[r²SCAN+rVV10 shifted to the HSE06 gap] YInBr4 [No. 12]: refractive index extrapolated to infinite wavelength = 2.02, high-frequency dielectric constant ε∞ = 4.09, refractive index at a wavelength of 589 nm = 2.11, optical birefringence (λ → ∞) = 0.157, birefringence at 589 nm = 0.199, Abbe number = 15
[r²SCAN shifted to the HSE06 gap] KWSbO6 [No. 46]: refractive index extrapolated to infinite wavelength = 1.91, high-frequency dielectric constant ε∞ = 3.64, refractive index at a wavelength of 589 nm = 1.96, optical birefringence (λ → ∞) = 0.025, birefringence at 589 nm = 0.033, Abbe number = 26
[r²SCAN+rVV10 shifted to the HSE06 gap] Fr3RbNa2Bi2 [No. 156]: refractive index extrapolated to infinite wavelength = 2.97, high-frequency dielectric constant ε∞ = 8.84, refractive index at a wavelength of 589 nm = 2.70, optical birefringence (λ → ∞) = 0.214, birefringence at 589 nm = 0.455, E_onset (direct absorption, α = 1/μm) = 0.57 eV
[r²SCAN shifted to the HSE06 gap] Rb2LiScF6 [No. 225]: refractive index extrapolated to infinite wavelength = 1.48, high-frequency dielectric constant ε∞ = 2.19, refractive index at a wavelength of 589 nm = 1.49, Abbe number = 99, E_onset (direct absorption, α = 1/μm) = 9.46 eV, computed absorption onset energy minus bandgap = 0.07 eV
[r²SCAN+U shifted to the HSE06 gap] MnBO3 [No. 148]: refractive index extrapolated to infinite wavelength = 2.54, high-frequency dielectric constant ε∞ = 6.46, refractive index at a wavelength of 589 nm = 2.80, optical birefringence (λ → ∞) = 0.110, birefringence at 589 nm = 0.738, E_onset (direct absorption, α = 1/μm) = 1.80 eV
[r²SCAN shifted to the HSE06 gap] Nb4Pt5Ge5 [No. 82]: refractive index extrapolated to infinite wavelength = 4.22, high-frequency dielectric constant ε∞ = 17.8, refractive index at a wavelength of 589 nm = 5.91, optical birefringence (λ → ∞) = 0.006, birefringence at 589 nm = 0.119, E_onset (direct absorption, α = 1/μm) = 1.72 eV
[r²SCAN+rVV10 shifted to the HSE06 gap] CH7F5N4Zr [No. 62]: refractive index extrapolated to infinite wavelength = 1.54, high-frequency dielectric constant ε∞ = 2.37, refractive index at a wavelength of 589 nm = 1.55, optical birefringence (λ → ∞) = 0.084, birefringence at 589 nm = 0.089, Abbe number = 62
[r²SCAN+rVV10 shifted to the HSE06 gap] Cu2PdF8 [No. 12]: refractive index extrapolated to infinite wavelength = 2.01, high-frequency dielectric constant ε∞ = 4.03, refractive index at a wavelength of 589 nm = 2.18, optical birefringence (λ → ∞) = 0.218, birefringence at 589 nm = 0.262, Abbe number = 6.3
[r²SCAN shifted to the HSE06 gap] CsKPbO3 [Cmcm]: refractive index extrapolated to infinite wavelength = 1.87, high-frequency dielectric constant ε∞ = 3.50, refractive index at a wavelength of 589 nm = 1.95, optical birefringence (λ → ∞) = 0.073, birefringence at 589 nm = 0.092, E_onset (direct absorption, α = 1/μm) = 2.91 eV
[r²SCAN+rVV10 shifted to the HSE06 gap] C8H14O4 [No. 14]: refractive index extrapolated to infinite wavelength = 1.58, high-frequency dielectric constant ε∞ = 2.50, refractive index at a wavelength of 589 nm = 1.59, optical birefringence (λ → ∞) = 0.049, birefringence at 589 nm = 0.051, Abbe number = 69
[r²SCAN shifted to the HSE06 gap] Li2(UO2)3(P2O7)2 [No. 2]: refractive index extrapolated to infinite wavelength = 1.70, high-frequency dielectric constant ε∞ = 2.88, refractive index at a wavelength of 589 nm = 1.72, optical birefringence (λ → ∞) = 0.094, birefringence at 589 nm = 0.091, Abbe number = 41
[r²SCAN shifted to the HSE06 gap] Ba4Cr2TaS9 [No. 150]: refractive index extrapolated to infinite wavelength = 2.58, high-frequency dielectric constant ε∞ = 6.68, refractive index at a wavelength of 589 nm = 2.61, optical birefringence (λ → ∞) = 0.400, birefringence at 589 nm = 0.069, E_onset (direct absorption, α = 1/μm) = 1.70 eV
[r²SCAN shifted to the HSE06 gap] KRhF5 [Imma]: refractive index extrapolated to infinite wavelength = 1.66, high-frequency dielectric constant ε∞ = 2.75, refractive index at a wavelength of 589 nm = 1.71, optical birefringence (λ → ∞) = 0.051, birefringence at 589 nm = 0.043, E_onset (direct absorption, α = 1/μm) = 3.17 eV
[r²SCAN shifted to the HSE06 gap] AlPSeS3 [No. 1]: refractive index extrapolated to infinite wavelength = 2.28, high-frequency dielectric constant ε∞ = 5.20, refractive index at a wavelength of 589 nm = 2.38, optical birefringence (λ → ∞) = 0.088, birefringence at 589 nm = 0.097, Abbe number = 18
[r²SCAN shifted to the HSE06 gap] Hf2(PO4)2(SO4) [Cc]: refractive index extrapolated to infinite wavelength = 1.62, high-frequency dielectric constant ε∞ = 2.61, refractive index at a wavelength of 589 nm = 1.63, optical birefringence (λ → ∞) = 0.011, birefringence at 589 nm = 0.012, Abbe number = 57
[r²SCAN shifted to the HSE06 gap] YCuOSe [P4/nmm]: refractive index extrapolated to infinite wavelength = 2.58, high-frequency dielectric constant ε∞ = 6.66, refractive index at a wavelength of 589 nm = 2.76, optical birefringence (λ → ∞) = 0.088, birefringence at 589 nm = 0.144, E_onset (direct absorption, α = 1/μm) = 2.48 eV